Simulation summary

compound & symmetry & system & experimental value & method & remark & surface energy [J/m2] \\
\hline
Rb2O & R-3m & (11-20)-oriented surface, film 10.7 angstroms in thickness & - & GGA-PBE & - & 0.24 \\
In2CO & R3m & (11-20)-oriented surface, film 7.4 angstroms in thickness & - & r2SCAN+D3(BJ)-ATM & doubtful: it includes the strain energy of another functional's geometry & 1.12 \\
VIr3 & I4/mmm & (100)-oriented surface, film 3.8 angstroms in thickness & - & GGA-PBEsol & - & 3.34 \\
E-phase TiNiSi & - & (100)-oriented surface, film 12.3 angstroms in thickness & - & PBE+rVV10L & doubtful: it includes the strain energy of another functional's geometry & 2.96 \\
Hf6C5 & C2/m & (110) surface, 14.1 Å film & - & r²SCAN & doubtful: it includes the strain energy of another functional's geometry & 2.92 \\
ordered CdS0.8Se0.2 & R3m & (11-20)-oriented surface, film 8.5 angstroms in thickness & - & PET-OMAD-S (machine-learned potential) & - & 0.39 \\
HfO2 & P2_12_12 & (010)-oriented surface, film 7.7 angstroms in thickness & - & optB88-vdW & - & 2.94 \\
CdSnTe2 & R-3m & (11-20)-oriented surface, film 8.9 angstroms in thickness & - & PET-OMAD-S (machine-learned potential) & - & 0.29 \\
Ga3Al2As2Sb3 & R3m & (11-20)-oriented surface, film 6.4 angstroms in thickness & - & LDA & doubtful: it includes the strain energy of another functional's geometry & 0.73 \\
wurtzite ZnS & - & (10-10)-oriented surface, film 16.7 angstroms in thickness & - & LAK & doubtful: it includes the strain energy of another functional's geometry & 0.54 \\
SnGeSTe & Cm & (010)-oriented surface, film 8.4 angstroms in thickness & - & GGA-PBE & - & 0.21 \\
L12 Mg3Sn & - & (111)-oriented surface, film 5.1 angstroms in thickness & - & GGA-PBEsol & doubtful: the k-mesh, or the interpolation on it, may be too coarse & 0.67 \\
RuCoSi2 & P21 & (100) surface, 9.2 Å film & - & r²SCAN & doubtful: it includes the strain energy of another functional's geometry & 2.72 \\
Nb4CoSi & P4/mcc & (101) surface, 3.9 Å film & - & PET-OMAD-S (machine-learned potential) & - & 2.44 \\
Pd & - & (111)-oriented surface, film 9.1 angstroms in thickness & Pd (fcc, Fm-3m): mean surface energy 2.1 J/m² & PET-OMat-S (machine-learned potential) & - & 1.27 \\
AlH3 & Pnnm & (010)-oriented surface, film 11.0 angstroms in thickness & - & GGA-PBEsol & - & 0.50 \\